Crystal; Space group; Method; Formation energy [eV per atom]
SrScPt2In; I-4m2; r2SCAN; -1.00
Ni5HfO4(BO3)2; Pnma; r2SCAN+U; -2.09
Pd3ScS4; Pm-3n; r2SCAN; -0.87
CeCrSbO6; P-31c; r2SCAN+U; -2.55
LaPdGe; P-6m2; r2SCAN; -1.00
RaTi(BO3)2; R-3m; r2SCAN; -3.03
CaAu5; F-43m; r2SCAN; -0.44
BaCu3Pd4O12; Im-3; r2SCAN; -0.83
Mg2ZrPt3; P4/mmm; r2SCAN; -0.95
full-Heusler Ni2ZrSn; -; r2SCAN; -0.49
USCl9; P212121; r2SCAN+rVV10; -1.28
Ba4SrMg; P4/mmm; r2SCAN; -0.02
BaCaMg2Au4; R-3m; r2SCAN; -0.70
ScZrZn4; F-43m; r2SCAN; -0.35
Fe2WSi; P4/mmm; r2SCAN; -0.04
Nb4Rh5Ir; P-1; r2SCAN; -0.51
Cs2SrTa6Cl18; R-3; r2SCAN+rVV10; -1.88
Er5Co4Si14; P21/c; r2SCAN; -0.64
Ba6SbS2Cl3; C2/m; r2SCAN+rVV10; -2.21
ScZrRuZn; F-43m; r2SCAN; -0.48
LaCoNi; P-6m2; r2SCAN; -0.05
Ba3Ni3Ga8; Immm; r2SCAN; -0.37
HfMnCu4; F-43m; r2SCAN; -0.13
Cs2Mg2BiSb; P4mm; r2SCAN+rVV10; -0.70
La8NiGa2; C2/m; r2SCAN; -0.31
Sr3Al3Si2; Cmcm; r2SCAN; -0.40
CuAgAu2; I4/mmm; r2SCAN; -0.02
MgAs2Se4; R-3m; r2SCAN+rVV10; -0.47
ErPt3Al5; Pnma; r2SCAN; -1.10
(NH4)4(HTeOF3)(HTeSO5F3)(SO4); P1; r2SCAN+rVV10; -1.19
CrAu5; Cmmm; r2SCAN; -0.06
Li3PdSc3O8; R-3m; r2SCAN; -2.67